First-principles data

amorphous Ga2O3, O atom (neighbours Ga at 1.87 Å (which has 4 O), Ga at 1.91 Å (4 O), Ga at 1.94 Å (4 O); 2.06 Å from the defect) at an O vacancy (charge +2; the missing O was bonded to 3 Ga; nearest metals Ga at 1.9 Å, Ga at 2.0 Å, Ga at 2.1 Å, Ga at 2.7 Å and Ga at 2.9 Å), 1 eV broadening, energy scale calibrated to ZnO's measured peak | LAK with a full core hole on r2SCAN geometries (remark: not checked against measurements; a learned potential made the glass) | X-ray absorption cross-section σ at O K-edge peak 1 of 2 1.30 Mb | O K-edge absorption cross section at the 2nd of 2 peaks 0.84 Mb
amorphous InGaZnO$_{4}$ with a low mass density of 5.53 g cm⁻³, O atom (neighbours Ga at 1.84 Å (which has 4 O), Zn at 1.89 Å (4 O), Zn at 1.96 Å (4 O)), pristine, quenched model 1, 1 eV broadening, energies calibrated against the measured ZnO peak | r2SCAN with a full core hole (remark: not checked against measurements; a learned potential made the glass) | X-ray absorption cross-section σ at O K-edge peak 1 of 2 1.21 Mb | O K-edge absorption cross section at the 2nd of 2 peaks 0.75 Mb
amorphous oxide with a metal composition of In:Ga:Zn = 4:2:3, O atom (neighbours Ga at 1.89 Å (which has 4 O), Zn at 1.98 Å (4 O), Zn at 2.01 Å (4 O), Zn at 2.03 Å (5 O)), pristine, quenched model 2, 1 eV broadening, energies calibrated against the measured ZnO peak | LAK with a full core hole on r2SCAN geometries (remark: not checked against measurements; a learned potential made the glass) | O K-edge peak absorption cross section (single peak) 1.04 Mb
amorphous In$_{2}$O$_{3}$, O atom (neighbours In at 2.08 Å (which has 5 O), In at 2.11 Å (5 O), In at 2.19 Å (6 O)), pristine, quenched model 2, 1 eV broadening, energies calibrated against the measured ZnO peak | r2SCAN with half a core hole (remark: not checked against measurements; a learned potential made the glass) | X-ray absorption cross-section σ at O K-edge peak 1 of 4 1.03 Mb | O K-edge absorption cross section at the 2nd of 4 peaks 0.81 Mb | O K-edge absorption cross section at the 3rd of 4 peaks 0.72 Mb | peak absorption cross section σ$_{peak}$ at the oxygen K edge (4th peak out of 4) 0.47 Mb
amorphous oxide with a metal composition of In:Ga:Zn = 1:3:6, O atom (neighbours Ga at 1.93 Å (which has 4 O), Zn at 1.96 Å (3 O), Zn at 1.97 Å (4 O), In at 2.25 Å (6 O); 2.26 Å from the defect) at an O vacancy (charge 0; the missing O was bonded to 2 In, 1 Ga and 1 Zn; nearest metals Zn at 1.8 Å, In at 1.8 Å, Ga at 2.3 Å, In at 2.6 Å and Zn at 3.3 Å), broadening width 1 eV, energies corrected to reproduce the experimental peak in ZnO | r2SCAN with half a core hole (remark: not checked against measurements; a learned potential made the glass; it may ionize in a larger cell) | X-ray absorption cross-section σ at O K-edge peak 1 of 4 0.96 Mb | O K-edge absorption cross section at the 2nd of 4 peaks 1.15 Mb | O K-edge absorption cross section at the 3rd of 4 peaks 0.70 Mb | peak absorption cross section σ$_{peak}$ at the oxygen K edge (4th peak out of 4) 0.43 Mb
amorphous oxide with a metal composition of In:Ga:Zn = 4:1:1, O atom (neighbours In at 2.03 Å (which has 5 O), In at 2.09 Å (5 O), In at 2.19 Å (6 O); 2.68 Å from the defect) at an O vacancy (charge +2; the missing O was bonded to 3 In and 1 Ga; nearest metals Ga at 2.1 Å, In at 2.5 Å, In at 2.5 Å, In at 2.6 Å and Zn at 2.8 Å), broadening width 1 eV, energies corrected to reproduce the experimental peak in ZnO | r2SCAN with a full core hole (remark: not checked against measurements; a learned potential made the glass) | X-ray absorption cross-section σ at O K-edge peak 1 of 3 0.71 Mb | O K-edge absorption cross section at the 2nd of 3 peaks 0.79 Mb | O K-edge absorption cross section at the 3rd of 3 peaks 0.87 Mb
amorphous In-Ga-Zn oxide (In:Ga:Zn = 2:1:1), O atom (neighbours Zn at 2.00 Å (which has 3 O), In at 2.06 Å (5 O), In at 2.11 Å (5 O); 2.92 Å from the defect) at an O vacancy (charge 0; the missing O was bonded to 3 In and 1 Zn; nearest metals Zn at 1.8 Å, In at 1.9 Å, In at 2.1 Å, In at 2.2 Å and In at 3.6 Å), 1 eV broadening, energy scale calibrated to ZnO's measured peak | r2SCAN with half a core hole (remark: not checked against measurements; a learned potential made the glass; includes a lasting rearrangement of the glass) | X-ray absorption cross-section σ at O K-edge peak 1 of 3 0.82 Mb | O K-edge absorption cross section at the 2nd of 3 peaks 0.88 Mb | O K-edge absorption cross section at the 3rd of 3 peaks 0.54 Mb
amorphous oxide with a metal composition of In:Ga:Zn = 1:1:4, O atom (neighbours Ga at 1.82 Å (which has 4 O), Zn at 1.88 Å (4 O), In at 2.21 Å (6 O)), pristine, quenched model 2, 1 eV broadening, energies calibrated against the measured ZnO peak | r2SCAN with half a core hole (remark: not checked against measurements; a learned potential made the glass) | X-ray absorption cross-section σ at O K-edge peak 1 of 3 1.11 Mb | O K-edge absorption cross section at the 2nd of 3 peaks 1.21 Mb | O K-edge absorption cross section at the 3rd of 3 peaks 0.50 Mb
amorphous oxide with a metal composition of In:Ga:Zn = 1:2:1, O atom (neighbours Ga at 1.86 Å (which has 4 O), In at 2.16 Å (6 O), In at 2.17 Å (6 O)), pristine, quenched model 3, 1 eV broadening, energies calibrated against the measured ZnO peak | r2SCAN with a full core hole (remark: not checked against measurements; a learned potential made the glass) | X-ray absorption cross-section σ at O K-edge peak 1 of 4 0.96 Mb | O K-edge absorption cross section at the 2nd of 4 peaks 0.98 Mb | O K-edge absorption cross section at the 3rd of 4 peaks 0.95 Mb | peak absorption cross section σ$_{peak}$ at the oxygen K edge (4th peak out of 4) 0.35 Mb
amorphous oxide with a metal composition of In:Ga:Zn = 1:1:2, O atom (of a hydroxyl; neighbours Ga at 1.88 Å (which has 4 O), Zn at 2.04 Å (4 O); H at 0.981 Å; 0.98 Å from the defect) at interstitial H (charge +1; as a hydroxyl; nearest metals Ga at 2.3 Å, Zn at 2.4 Å, Ga at 2.7 Å, Zn at 2.9 Å and Ga at 3.6 Å), broadening width 1 eV, energies corrected to reproduce the experimental peak in ZnO | LAK with a full core hole on r2SCAN geometries (remark: not checked against measurements; a learned potential made the glass) | X-ray absorption cross-section σ at O K-edge peak 1 of 2 1.50 Mb | O K-edge absorption cross section at the 2nd of 2 peaks 1.09 Mb
amorphous oxide with a metal composition of In:Ga:Zn = 5:1:3, O atom (neighbours Ga at 1.86 Å (which has 4 O), Zn at 1.96 Å (4 O), In at 2.22 Å (6 O), In at 2.41 Å (6 O)), pristine, quenched model 4, 1 eV broadening, energies calibrated against the measured ZnO peak | LAK with a full core hole on r2SCAN geometries (remark: not checked against measurements; a learned potential made the glass) | X-ray absorption cross-section σ at O K-edge peak 1 of 2 1.05 Mb | O K-edge absorption cross section at the 2nd of 2 peaks 1.03 Mb
amorphous oxide of In and Zn in the atomic ratio 1:3, O atom (of a hydroxyl; neighbours Zn at 1.99 Å (which has 4 O), Zn at 2.01 Å (4 O), Zn at 2.02 Å (4 O); H at 0.995 Å; 1.0 Å from the defect) at interstitial H (charge +1; as a hydroxyl; nearest metals Zn at 2.5 Å, Zn at 2.5 Å, Zn at 2.5 Å, Zn at 2.6 Å and Zn at 2.7 Å), broadening width 1 eV, energies corrected to reproduce the experimental peak in ZnO | r2SCAN with half a core hole (remark: not checked against measurements; a learned potential made the glass) | X-ray absorption cross-section σ at O K-edge peak 1 of 3 1.19 Mb | O K-edge absorption cross section at the 2nd of 3 peaks 0.96 Mb | O K-edge absorption cross section at the 3rd of 3 peaks 1.09 Mb
amorphous In-Ga-Zn oxide (In:Ga:Zn = 3:1:2), O atom (neighbours Ga at 1.87 Å (which has 4 O), In at 2.17 Å (5 O), In at 2.17 Å (5 O); 2.91 Å from the defect) at an O vacancy (charge +2; the missing O was bonded to 1 In, 1 Ga and 2 Zn; nearest metals Zn at 2.3 Å, In at 2.7 Å, Zn at 2.7 Å, Ga at 2.9 Å and Ga at 3.3 Å), 1 eV broadening, energy scale calibrated to ZnO's measured peak | r2SCAN with half a core hole (remark: not checked against measurements; a learned potential made the glass) | X-ray absorption cross-section σ at O K-edge peak 1 of 2 1.03 Mb | O K-edge absorption cross section at the 2nd of 2 peaks 1.09 Mb
amorphous oxide of In and Ga in the atomic ratio 1:1, O atom (neighbours Ga at 1.82 Å (which has 4 O), Ga at 1.93 Å (5 O), In at 2.20 Å (5 O)), pristine, quenched model 2, 1 eV broadening, energies calibrated against the measured ZnO peak | r2SCAN with half a core hole (remark: not checked against measurements; a learned potential made the glass) | X-ray absorption cross-section σ at O K-edge peak 1 of 4 1.19 Mb | O K-edge absorption cross section at the 2nd of 4 peaks 0.81 Mb | O K-edge absorption cross section at the 3rd of 4 peaks 0.85 Mb | peak absorption cross section σ$_{peak}$ at the oxygen K edge (4th peak out of 4) 0.47 Mb
amorphous oxide with a metal composition of In:Ga:Zn = 2:1:2, O atom (neighbours Zn at 1.89 Å (which has 4 O), Zn at 1.94 Å (4 O), In at 2.08 Å (5 O)), pristine, quenched model 1, 1 eV broadening, energies calibrated against the measured ZnO peak | LAK with a full core hole on r2SCAN geometries (remark: not checked against measurements; a learned potential made the glass) | X-ray absorption cross-section σ at O K-edge peak 1 of 3 0.85 Mb | O K-edge absorption cross section at the 2nd of 3 peaks 0.87 Mb | O K-edge absorption cross section at the 3rd of 3 peaks 0.42 Mb
amorphous oxide of In and Zn in the atomic ratio 1:1, O atom (neighbours Zn at 1.96 Å (which has 4 O), In at 2.08 Å (6 O), In at 2.17 Å (5 O), Zn at 2.31 Å (5 O); 2.68 Å from the defect) at an O vacancy (charge 0; the missing O was bonded to 2 In and 1 Zn; nearest metals In at 1.7 Å, Zn at 1.7 Å, In at 1.8 Å, Zn at 3.4 Å and Zn at 3.5 Å), broadening width 1 eV, energies corrected to reproduce the experimental peak in ZnO | r2SCAN with half a core hole (remark: not checked against measurements; a learned potential made the glass) | X-ray absorption cross-section σ at O K-edge peak 1 of 4 0.93 Mb | O K-edge absorption cross section at the 2nd of 4 peaks 0.81 Mb | O K-edge absorption cross section at the 3rd of 4 peaks 0.90 Mb | peak absorption cross section σ$_{peak}$ at the oxygen K edge (4th peak out of 4) 0.53 Mb
amorphous oxide with a metal composition of In:Ga:Zn = 1:3:2, O atom (neighbours Ga at 1.81 Å (which has 4 O), In at 2.11 Å (5 O), In at 2.24 Å (6 O)), pristine, quenched model 4, 1 eV broadening, energies calibrated against the measured ZnO peak | r2SCAN with half a core hole (remark: not checked against measurements; a learned potential made the glass) | X-ray absorption cross-section σ at O K-edge peak 1 of 3 1.02 Mb | O K-edge absorption cross section at the 2nd of 3 peaks 0.87 Mb | O K-edge absorption cross section at the 3rd of 3 peaks 0.56 Mb
amorphous oxide with a metal composition of In:Ga:Zn = 10:1:1, O atom (of a hydroxyl; neighbours In at 2.18 Å (which has 5 O), In at 2.19 Å (5 O); H at 0.982 Å; 0.98 Å from the defect) at interstitial H (charge +1; as a hydroxyl; nearest metals In at 2.6 Å, In at 2.6 Å, In at 3.0 Å, In at 3.1 Å and In at 3.2 Å), broadening width 1 eV, energies corrected to reproduce the experimental peak in ZnO | r2SCAN with half a core hole (remark: not checked against measurements; a learned potential made the glass; includes a lasting rearrangement of the glass) | X-ray absorption cross-section σ at O K-edge peak 1 of 3 0.59 Mb | O K-edge absorption cross section at the 2nd of 3 peaks 0.88 Mb | O K-edge absorption cross section at the 3rd of 3 peaks 1.16 Mb
amorphous oxide with a metal composition of In:Ga:Zn = 5:1:6, O atom (neighbours In at 2.10 Å (which has 5 O), In at 2.10 Å (5 O), In at 2.19 Å (5 O), In at 2.60 Å (6 O)), pristine, quenched model 1, 1 eV broadening, energies calibrated against the measured ZnO peak | LAK with a full core hole on r2SCAN geometries (remark: not checked against measurements; a learned potential made the glass) | X-ray absorption cross-section σ at O K-edge peak 1 of 4 1.11 Mb | O K-edge absorption cross section at the 2nd of 4 peaks 0.80 Mb | O K-edge absorption cross section at the 3rd of 4 peaks 0.78 Mb | peak absorption cross section σ$_{peak}$ at the oxygen K edge (4th peak out of 4) 0.47 Mb
amorphous In-Ga oxide (In:Ga = 3:1), O atom (neighbours Ga at 1.91 Å (which has 4 O), Ga at 1.98 Å (4 O), In at 2.23 Å (5 O), In at 2.27 Å (5 O)), defect-free, quenched sample 1, 1 eV broadening, energy scale calibrated to ZnO's measured peak | r2SCAN with a full core hole (remark: not checked against measurements; a learned potential made the glass) | X-ray absorption cross-section σ at O K-edge peak 1 of 2 1.19 Mb | O K-edge absorption cross section at the 2nd of 2 peaks 0.90 Mb